[r²SCAN] HfNbCSn (space group P-3m1), neutral Hf vacancy, 32-atom cell: density of states within about 0.4 eV of the Fermi energy = 0.367 states/eV per atom
[r²SCAN] Ni6SiS2 (space group I4mm), neutral Ni-on-Si antisite, 36-atom cell: density of states within about 0.4 eV of the Fermi energy = 0.662 states/eV per atom, near-EF spin polarization = -9.06 %, total magnetization of the cell = 2.616 μ_B, largest atomic spin magnetic moment = 1.068 μ_B